First-principles data

- ScCoGa3 (Pm-3m), Li substituting for Ga (14-fold site), 1 in 18: HISS density of states within about 0.4 eV of the Fermi level 0.281 states/eV per atom
- L12 PtCu3, Ni_{Pt}, 1 in 8: AM05 density of states within about 0.4 eV of the Fermi level 0.543 states/eV per atom
- Sn3Ge3Si8 (P1), neutral Ge_{Si} (site 2 of 8), 42-atom cell: DFT (PBEsol) density of states within about 0.4 eV of the Fermi level 0.074 states/eV per atom
- BaCu6As2 (P4/mmm), Ge_{As}, 12.5% Ge: HSE06 hybrid DFT density of states within about 0.4 eV of the Fermi level 0.201 states/eV per atom
- Sr4PSe2 (P21/m): DFT (PBEsol) density of states within about 0.4 eV of the Fermi level 0.476 states/eV per atom
- MnFe3Ni3 (R3m), Co_{Ni} (site 1 of 3), 8.33% Co: DFT (PBEsol) (remark: doubtful) density of states within about 0.4 eV of the Fermi level 1.404 states/eV per atom, spin polarisation near the Fermi level -21.08 %, net spin moment of the cell 22.88 μB, largest spin moment on one atom 2.061 μB
- Hf6PdCu (C2/m), Ag substituting for Cu, 1 in 4: r2SCAN+rVV10 density of states within about 0.4 eV of the Fermi level 0.838 states/eV per atom
- Ti4BN2 (Cmcm), C_{B}, 1 in 6: r2SCAN+D3(BJ)-ATM density of states within about 0.4 eV of the Fermi level 0.412 states/eV per atom
- AuCu4Sn (F-43m), neutral V_{Au}, 24-atom cell: vdW-DF2 density of states within about 0.4 eV of the Fermi level 0.409 states/eV per atom
- MoRh6Sn (P4/mmm), Ge_{Sn}, 1 in 4: r2SCAN meta-GGA density of states within about 0.4 eV of the Fermi level 0.659 states/eV per atom
- D0c Pt3Al, Na_{Al}, 1 in 8: DFT (PBEsol) density of states within about 0.4 eV of the Fermi level 0.613 states/eV per atom
- PtPd5 (C2/m): r2SCAN meta-GGA density of states within about 0.4 eV of the Fermi level 1.666 states/eV per atom
- Ti4C3S (P6_3/mmc), F_{C} (site 2 of 2), 16.7% F: WC density of states within about 0.4 eV of the Fermi level 0.433 states/eV per atom
- TaNi2Al5 (I4/mmm): HSE06 hybrid DFT density of states within about 0.4 eV of the Fermi level 0.217 states/eV per atom
- AuCu3Zn4 (P4/mmm), Sn_{Zn}, 1 in 16: r2SCAN+SOC density of states within about 0.4 eV of the Fermi level 0.234 states/eV per atom
- YTi3Pd12 (P4/mmm), neutral V_{Pd} (site 5 of 5), 32-atom cell: r2SCAN meta-GGA density of states within about 0.4 eV of the Fermi level 0.260 states/eV per atom
- BaSi2 (barium silicide) (P6/mmm), Ca_{Ba}, 1 in 12: HSE12 density of states within about 0.4 eV of the Fermi level 0.419 states/eV per atom
- Ti4Co7Si6 (Im-3m), neutral Si vacancy, 34-atom cell: HSE12s density of states within about 0.4 eV of the Fermi level 0.298 states/eV per atom
- fluorite-type vanadium dihydride, Mo_{V}, 1 in 16: HSE06 hybrid DFT density of states within about 0.4 eV of the Fermi level 0.397 states/eV per atom
- pyrite-type ruthenia, N_{O}, 1 in 32: AM05 density of states within about 0.4 eV of the Fermi level 0.583 states/eV per atom
- Ca3Y (P4/nmm), neutral V_{Y}, 32-atom cell: r2SCAN+SOC density of states within about 0.4 eV of the Fermi level 1.199 states/eV per atom
- Ti3Ru2 (P4/mmm), neutral Ru_{Ti} (site 2 of 4), 40-atom cell: DFT (PBEsol) density of states within about 0.4 eV of the Fermi level 0.581 states/eV per atom
- ScIn2Hf4N7 (C2/m), Ge_{In}, 1 in 4: HSE12 density of states within about 0.4 eV of the Fermi level 0.115 states/eV per atom
- hexagonal BaFeO3, neutral V_{Fe} (site 1 of 2), 30-atom cell: r2SCAN+rVV10 density of states within about 0.4 eV of the Fermi level 0.361 states/eV per atom, spin polarisation near the Fermi level 25.19 %, net spin moment of the cell 16.16 μB, largest spin moment on one atom 3.679 μB
- CaNi4O8 (R-3m), N_{O} (site 1 of 2), 1 in 16: DFT (PBEsol) (remark: doubtful: the moment doesn't fit the electron count, so bands are partly filled on this k-mesh) density of states within about 0.4 eV of the Fermi level 0.441 states/eV per atom, spin polarisation near the Fermi level 42.14 %, net spin moment of the cell 2.829 μB, largest spin moment on one atom 1.240 μB
- AgSnF6 (P-1): HSE06 hybrid DFT density of states within about 0.4 eV of the Fermi level 0.318 states/eV per atom
- V7Ni6 (R-3m), Nb_{V} (6-fold site), 1 in 28: HSE06 hybrid DFT density of states within about 0.4 eV of the Fermi level 0.832 states/eV per atom
- Ta3WS7Se (Cm), neutral S_{i}, 36-atom cell: HISS density of states within about 0.4 eV of the Fermi level 0.398 states/eV per atom
- ScHf2ZrN4 (P2/m), O substituting for N (next to 3 Hf, 1 Sc and 2 Zr), 1 in 16: r2SCAN+D3(BJ)-ATM density of states within about 0.4 eV of the Fermi level 0.274 states/eV per atom
- Ni5Sn (R32): HSE06 hybrid DFT (remark: doubtful: the cells may be in different spin or electronic states, so their differences needn't come from the stated change) density of states within about 0.4 eV of the Fermi level 0.424 states/eV per atom, spin polarisation near the Fermi level -36.05 %, largest spin moment on one atom 0.862 μB
- La6In2O (Fm-3m), neutral La_{In}, 36-atom cell: HSEsol density of states within about 0.4 eV of the Fermi level 0.821 states/eV per atom
- Ca2AgZn3Sn4 (P-4m2): r2SCAN meta-GGA density of states within about 0.4 eV of the Fermi level 0.230 states/eV per atom